First-principles data

| formula | symmetry | theory | remark | result |
|---|---|---|---|---|
| Ni5Sc | No. 65 | DFT (PBEsol) | - | longitudinal sound velocity vl (polycrystalline) 5.949 km s⁻¹; aggregate shear-wave velocity VS 3.102 km s⁻¹; Debye temperature ΘD from the average sound velocity 456.7 K |
| CuCeOTe | No. 129 | HSE06 hybrid DFT | doubtful | calculated energy gap 2.09 eV |